DFT results

PBEsol gives YTiS3 (Pm-3m) a ΔEf of -1.3 eV per atom.

MACE-MPA-0+D3(BJ) (machine-learned potential) gives Ca2InSbO6 (P4/mmm) a ΔEf of -2.2 eV per atom.

AM05 predicts that an atomically thin sheet of HfZrSe2Te2 has a ΔEf of -1.1 eV per atom.

PBEsol+D3 gives AgGaSeTe (I212121) a ΔEf of -0.3 eV per atom.

PBEsol gives CaTiO3 (P4mm) (remark: doubtful: it relaxed to a cell whose proportions differ from the given one's by over 8%) a ΔEf of -3.2 eV per atom. When CaTiO3 (Pnma) is measured, the formation enthalpy is -1660 kJ/mol (298 K).

LAK gives Sr2TiSnO6 (P4/mmm) (remark: doubtful: it includes the strain energy of another functional's geometry) a ΔEf of -3.0 eV per atom.

PBE gives Cu3NF3 (Pm-3m) a ΔEf of -0.6 eV per atom.

PBE predicts that ErCo6Sn4Ge2 (P6/mmm) has a ΔEf of -0.2 eV per atom.

PET-OMat-S (machine-learned potential) gives GeSi7C8 (P3m1) a ΔEf of -0.2 eV per atom.

PBEsol predicts that In4NPAs2 (R3m) has a ΔEf of 0.0 eV per atom.

PET-OMat-S (machine-learned potential) predicts that V2FeNiS2 (Pm) has a ΔEf of -0.4 eV per atom.

r2SCAN predicts that HfTiB2 (Pmn21) has a ΔEf of -0.8 eV per atom.